First-principles data

Fe2TaB2 (I4/mmm), (110) surface / DFT-r2SCAN / electron work function: 4.20 eV
Ag3KTe2 (P-1) / r2SCAN+rVV10 / magnetic moment per atom: 0.00 μB per atom
MnBiCa2O6 (P21/c) / DFT-r2SCAN / G: 73 GPa / modulus of elasticity: 190 GPa
Ge2Te3 (C2/m) / DFT-HSE06 / calculated Eg^dir: 1.32 eV
Ba4CaCuSi8B4O28 (Fmm2), (100) surface / DFT-r2SCAN / ionization potential (IP): 6.64 eV
La2Ni2Ge (Immm), compare: mixture / DFT (LDA) / LDA equilibrium volume: 18.86 A^3/atom / E_f (LDA): -0.569 eV atom⁻¹
Sn3Zr12NiO32 (I-42m) / DFT-r2SCAN / density: 6.26 g/cm^3 / energy relative to competing phases: 84 meV per atom / cohesive energy: 6.75 eV atom⁻¹
NiAs-type manganese antimonide (P63/mmc) / DFT-r2SCAN / density: 6.77 g/cm^3 / energy relative to competing phases: -36 meV per atom / cohesive energy: 3.11 eV atom⁻¹ / DOS at EF: 0.41 per eV per atom [measured: density = 6.9 g/cm³ (hexagonal, 298 K)]
Y5Ge2Sb2 (Cmce) / r2SCAN+rVV10 / bulk elastic modulus: 69 GPa
ZnHg2S3 (Cmc21), neutral vacant Zn site (Va(Zn)), zinc-rich environment / DFT-r2SCAN / E_f: 3.60 eV
Ag4Pd3 (Immm) / DFT-r2SCAN / average volume per atom: 16.2 A^3/atom
VHfO4 (P2/c) / DFT-HSE06 / E_f: -3.10 eV atom⁻¹
RuAs3O7 (Cmcm) / r2SCAN+rVV10 / max. atomic moment: 0.64 μB / saturation magnetization: 0.00 T / absolute value of the spin polarization at EF: 0.00 % / energy of the lowest non-ferromagnetic order relative to the ferromagnetic state: -40 meV per magnetic atom
Sr4V3O10 (I4/mmm) / DFT-r2SCAN (remark: the magnetic order is undecided) / absolute value of the spin polarization at EF: 98 % / energy of the lowest non-ferromagnetic order relative to the ferromagnetic state: -0.1 meV per magnetic atom
YGeSi (Cmcm) / DFT-r2SCAN / bulk elastic modulus: 83 GPa
CuZr4N2 (Cmcm), temperature: 1600 / PET-MAD / spread in axial thermal expansivity (largest minus smallest) from 300 to 1600 K, by molecular dynamics with a foundation-model potential: 1.6 ppm/°C
Ag4Cu3 (I4/mmm) / DFT-r2SCAN / average volume per atom: 14.8 A^3/atom
Ca4NCl5 (C2/m) / DFT-HSE06 / calculated Eg^dir: 3.88 eV
AlMn8NbHf2 (P3m1), (10-10) surface / DFT-r2SCAN / surface energy σ: 1.96 J/m^2
SnHgCu2Te2S2 (C2) / r2SCAN+rVV10 / average volume per atom: 25.1 A^3/atom
Ga8Ir3Dy3 (Immm) / DFT-r2SCAN / G: 61 GPa / modulus of elasticity: 156 GPa
YCa (R-3m) / DFT-r2SCAN / density: 2.86 g/cm^3 / energy relative to competing phases: 45 meV per atom / cohesive energy: 3.06 eV atom⁻¹ / DOS at EF: 0.85 per eV per atom
IrHg3Cu8Si4Te8Se8 (C2) / r2SCAN+rVV10 / calculated Eg: 0.00 eV
NiZr2N2 (I4/mmm) / DFT-r2SCAN / density: 7.41 g/cm^3 / energy relative to competing phases: 2 meV per atom / cohesive energy: 6.68 eV atom⁻¹ / DOS at EF: 0.40 per eV per atom